First-principles data

Within DFT-r2SCAN, tetragonal Co₁₄Au (space group P4₂/mnm) is found to have a volume of 11.5 Å³/atom.

Within DFT-HSE06, YSeF (space group Cmcm) is found to have a calculated band gap of 3.36 eV.